First-principles data

When the initial uptake of dicarbonyl(cyclopentadienyl)cobalt after the inhibitor acetylacetone (enol) (100 Pa; a layer with a one-molecule gap in each cell wherever it stays) on bare Ru(0001) versus methylated amorphous SiO2 (a model of SiOCH), with 2.8 Si-CH3 and 1.4 OH per nm² (precursor at 10 Pa) is calculated with transition-state theory on optB88-vdW//r²SCAN+rVV10 (no better than guessing on published processes) (remark: r2SCAN+rVV10 missed its lab check on sticking probabilities; first steps on ideal surfaces, not a film's selectivity; one patch of a glass that a learned potential made; the slab may have a lower form; this approach missed its lab check on selectivity; uptake on Ru(0001) is rough), the log10 of the uptake rate on Ru(0001) over that on SiOCH (150 °C) is 15.0, the log10 of the uptake rate on Ru(0001) over that on SiOCH (250 °C) is 12.6 and the log10 of the uptake rate on Ru(0001) over that on SiOCH (350 °C) is 11.2.